Calculated properties

Q: What does r²SCAN give for Y3Ni [Pnma]?
A: The magnetic moment is 0.18 μ_B/atom.

Q: What does r2SCAN+rVV10 give for Ge5Se6 [C2/m, No. 12]?
A: The magnetic moment is 0.00 μ_B/atom.

Task: estimate the r²SCAN result for Ca3Ni20As6 [Fm-3m].
Answer: calculated band-gap energy 0.00 eV

Q: What does r²SCAN give for a (2 2 1)-oriented surface of manganese carbide (Mn2C) [Pbcn, No. 60]?
A: The work function φ is 3.65 eV.

Task: estimate the r²SCAN result for Sc4Se2S [Cmmm, No. 65].
Answer: ρ_calc 4.14 g/cm^3, energy relative to competing phases 96 meV/atom, E_coh 5.03 eV per atom and D(EF) 0.47 per eV per atom

Task: estimate the HSE06+D3 result for ZnAlPS [R3m, No. 160].
Answer: calculated minimum direct band gap 3.22 eV, ρ_calc 3.31 g/cm^3 and energy relative to competing phases -5 meV/atom

Task: estimate the r²SCAN result for cesium zirconium selenide (CsZr3Se6) [Cm, No. 8].
Answer: magnetic moment 0.00 μ_B/atom

Task: estimate the r²SCAN result for a (0 0 1)-oriented surface of PbLaBi4OSe8 [Cm, No. 8] (remark: on the first side of (001), with the saddle 0.44 eV below the gas).
Answer: dissociative adsorption barrier of gas-phase H2O (r2SCAN) 0.00 eV

Task: estimate the r²SCAN result for LiGaGe3P4 [P21/m].
Answer: ρ_calc 3.60 g/cm^3, energy relative to competing phases 64 meV/atom and E_coh 3.51 eV per atom

Q: What does r2SCAN+rVV10 give for CH3NH3TlGe2Cl6 [P1]?
A: The calculated band-gap energy is 2.85 eV.

Task: estimate the r²SCAN result for a (1 1 0)-oriented surface of calcium manganese beryllium arsenide (Ca7Mn16BeAs16) [Pm, No. 6].
Answer: surface energy σ 0.88 J m-2

Task: estimate the r²SCAN result for the Li-Pt-Al compound Li2PtAl [F-43m, No. 216].
Answer: bulk elastic modulus 91 GPa

Task: estimate the r2SCAN+rVV10 result for a (0 0 1)-oriented surface of cadmium aluminum chromium telluride (Cd2Al4Cr3Te12) [C2/m, No. 12].
Answer: work function φ 4.58 eV

Task: estimate the r²SCAN result for a (0 0 1)-oriented surface of Ag-Hg compound AgHg [Pmma, No. 51] (slab: large).
Answer: DFT-r2SCAN adsorption energy of atomic sulfur -0.16 eV

Q: What does r²SCAN give for SrCa2B12O21 [Pmn2_1, No. 31]?
A: The bulk elastic modulus is 149 GPa.

Task: estimate the r2SCAN+rVV10, against HSE06's band edges result for Ge_As in LiAl7As6S2 [Pmc2_1, No. 26].
Answer: EA − EV of the dopant 0.37 eV and ionisation energy of the defect's deepest level with respect to the closer band edge 0.37 eV

Q: What does LDA give for V_Pd^{0} in Ti-Pd compound TiPd3 [P6_3/mmc, No. 194]?
A: The change in net spin moment caused by a single vacancy is 0.00 μB.

Task: estimate the r²SCAN result for ZnAl2SiN4 [Pc, No. 7].
Answer: high-frequency dielectric constant ε∞ (r2SCAN) 4.49

Q: What does r2SCAN+rVV10 give for LiSbSeS [Pnma, No. 62]?
A: The elastic shear modulus is 11 GPa and the modulus of elasticity in tension is 28 GPa.

Task: estimate the band alignment in G0W0 (on r2SCAN's bands) result for a (0 1 0)-oriented surface of HgF2·H2O [P-1, No. 2].
Answer: quasiparticle ionisation energy (IE) from G_0W_0 9.83 eV and G0W0 electron affinity 5.09 eV

Q: What does r²SCAN give for CuMgBeAlS4 [Pc, No. 7]?
A: The splitting between the lowest and next conduction bands at the conduction band minimum is 0.25 eV, the smallest energy separation to the next band among states near the valence band maximum is 0.00 eV, the hole effective mass in the lightest direction is 2.97 m0, the hole effective mass in the heaviest direction is 7.48 m0, the absolute VBM offset between spin channels is 0.00 eV and the VB1–VB2 splitting at the VBM is 0.04 eV.

Q: What does DD-RSH-CAM give for Tm7P3S6 [P-31m, No. 162] (remark: 4f levels left out)?
A: The calculated band-gap energy is 1.13 eV.

Q: What does r²SCAN give for bismuth indium oxide (Bi3InO6) [Ia-3, No. 206]?
A: The ΔEf is -1.32 eV per atom.

Q: What does r²SCAN give for the Lu-Cu-Al compound Lu2CuAl3 [R-3m, No. 166]?
A: The average vacancy-set energy is 1.74 eV.

Task: estimate the r²SCAN result for the (001) surface of PtGe3O8 [C2/m].
Answer: surface energy σ 1.48 J m-2

Q: What does r2SCAN+rVV10 give for BaCuGeO [P4/nmm, No. 129]?
A: The ρ_calc is 5.57 g/cm^3, the energy relative to competing phases is 427 meV/atom, the E_coh is 4.35 eV per atom and the D(EF) is 0.66 per eV per atom.

Task: estimate the HSE06+D3 result for CuHgTeI [Pmma, No. 51].
Answer: calculated minimum direct band gap 2.01 eV, calculated E_gap with SO coupling 1.81 eV, ρ_calc 7.20 g/cm^3 and energy relative to competing phases 39 meV/atom

Q: What does r²SCAN give for the (10-10) surface of La7Al8ThO24 [R32]?
A: The surface energy σ is 1.56 J m-2.

Q: What does r²SCAN give for cesium lead hafnium oxide (Cs2PbHf2O6) [P2_1/c, No. 14]?
A: The bulk elastic modulus is 75 GPa.

Task: estimate the r2SCAN+rVV10 result for Mg12AsTe10Br [P-42m, No. 111].
Answer: bulk elastic modulus 38 GPa

Q: What does r2SCAN+rVV10 give for Mg16GeTe18 [P3, No. 143]?
A: The ρ_calc is 3.90 g/cm^3.

Q: What does r²SCAN give for LiLa3Mg2Ag3As6 [R3]?
A: The ΔEf is -1.00 eV per atom.